CsPd2Sb2 [I4/mmm]
functional: r2SCAN+rVV10
average volume per atom: 29.3 A^3/atom

tetragonal MnSr$_2$TlO$_5$ [P4/mmm, no. 123]
functional: r2SCAN+U
ρ: 6.91 g/cm^3
formation energy with respect to competing phases: 35 meV/atom

monoclinic Hg$_2$Ag$_2$Mn [C2/m, no. 12]
functional: r²SCAN
enthalpy of formation: 0.09 eV per atom

Sc2Ir5AlB2 [P4/mbm]
functional: r²SCAN
magnetization M: 0.00 Bohr magnetons per atom

cubic GaPtTiLi [F-43m, no. 216]
functional: HSE
calculated minimum direct band gap: 2.20 eV

B2 AuHo
functional: GGA-PBE
bulk modulus: 90 GPa

CoVSiO5 [Cc]
functional: a study of an altermagnet's splitting in HSE06 (with r2SCAN+U's k-mesh correction)
mean AM spin splitting at the HSE06 level: 0.065 eV

ZnNiF4 [Cmmm]
functional: r2SCAN+U
average volume per atom: 11.3 A^3/atom

orthorhombic MoBr$_2$Cl [Fddd, no. 70]
functional: r2SCAN+U+rVV10
ρ: 4.34 g/cm^3
formation energy with respect to competing phases: 4 meV/atom

orthorhombic Mn$_3$SeS$_2$ [Immm, no. 71]
functional: r²SCAN
ρ: 4.70 g/cm^3
formation energy with respect to competing phases: 52 meV/atom
cohesive energy of the solid: 4.03 eV per atom

monoclinic AuRbS$_3$ [C2/c, no. 15]
functional: r2SCAN+rVV10
ρ: 4.79 g/cm^3
formation energy with respect to competing phases: 42 meV/atom
cohesive energy of the solid: 3.30 eV per atom

Ba3NiCmO6 [R-3c]
functional: r²SCAN
average volume per atom: 16.1 A^3/atom

orthorhombic HgCrO$_4$ (mercuric chromate) [Cmcm, no. 63]
functional: r2SCAN+rVV10
magnetization M: 0.00 Bohr magnetons per atom

Ba2ZnBi2 [Ibam]
functional: GGA-PBE
magnetization M: 0.00 Bohr magnetons per atom

Mg2NiIr [Fm-3m]
functional: r²SCAN
ρ: 8.75 g/cm^3
cohesive energy of the solid: 4.05 eV per atom
DOS(E$_F$): 0.40 per eV per atom

orthorhombic Tm$_4$SiC$_2$ [Cmcm, no. 63]
functional: r²SCAN
enthalpy of formation: -0.62 eV per atom